Simulation summary

At the r2SCAN on HSE06 geometries level, B on Si's site next to interstitial H in α-quartz SiO2 (space group P3221) (charge -1, spin 1/2, about C1 symmetry, nucleus: Si with 4 O at 1.58 to 1.63 Å, 2.37 Å from the atom with the most spin) (remark: this charge is never the stable one; the isotropic part lacks core polarization) shows a Si-29 contact hyperfine constant of 5.53 MHz and an anisotropic HF interaction constant b for ²⁹Si (defined by A∥ = a + 2b) of -0.44 MHz.